| crystal | symmetry | method | result |
|---|---|---|---|
| CsAu2UI8 | C2/m | r2SCAN+rVV10 | calculated electronic band gap 0.51 eV |
| N2S3Cl2 | P21 | r2SCAN+rVV10 | d_NN(N–S) 1.55 angstrom; d_NN(S–Cl) 2.26 angstrom |